DFT results

When Zn2PbSiSbP3 (space group P1, No. 1) is calculated with PET-MAD-S 1.6 (machine-learned potential), the K0 is 64 GPa.
When Li3Zn (space group P4/mmm) is calculated with PET-OMAD-S (machine-learned potential), the mean atomic volume is 16.8 Å³ per atom.